- BeMg3STe3 (space group R3m, No. 160): r2SCAN heat of formation -0.99 eV per atom
- PdAl4Si (space group P4/mmm, No. 123): r2SCAN+rVV10 heat of formation -0.31 eV per atom
- ordered Hg0.25Cd0.75S (space group R3m, No. 160): LDA (remark: doubtful: it includes the strain energy of another functional's geometry) heat of formation -0.55 eV per atom
- Ba3GeN (space group Pm-3m, No. 221): LAK heat of formation -0.44 eV per atom